Calculated properties

| Formula | Symmetry | Theory | Heat of formation [eV per atom] |
|---|---|---|---|
| orthorhombic PO2Cl | #33 | HSE06 | -1.6 |
| tetragonal praseodymium bromide (PrBr2) | #139 | rev-vdW-DF2 | -1.8 |
| triclinic sodium copper titanium oxide (Na2CuTiO4) | #2 | r²SCANh | -2.2 |
| hexagonal scandium palladium silicide (Sc2PdSi3) | #194 | r2SCAN | -0.8 |
| tetragonal yttrium cobalt carbide (Y2Co2C3) | #115 | r2SCAN | -0.1 |
| Cs4PrDy2BiSeS7 | P3m1 | r2SCAN | -1.8 |
| Tm3Pt4 | R-3 | r2SCAN | -1.4 |
| tetragonal Ba-Cd-In-Sn compound BaCd2InSn | #129 | r2SCAN | -0.4 |
| hexagonal scandium titanium sulfide (ScTi3S4) | #187 | r2SCAN | -1.7 |
| rhombohedral Ni-Cu-Ga-Al compound NiCu3Ga4Al4 | #166 | r2SCAN | -0.2 |
| Al3SbTe3 | Amm2 | r²SCAN+rVV10 | -0.4 |
| KLaSn2Te2O12 | P312 | r2SCAN | -1.9 |
| monoclinic lithium palladium arsenide (Li6Pd5As) | #12 | r2SCAN | -0.5 |
| monoclinic AlNOF4 | #4 | HSE06+D3 | -2.3 |
| BaCaMgTe3 | Pnma | r2SCAN | -1.6 |
| monoclinic holmium thulium sulfide (Ho3Tm2S6) | #12 | r2SCAN | -2.3 |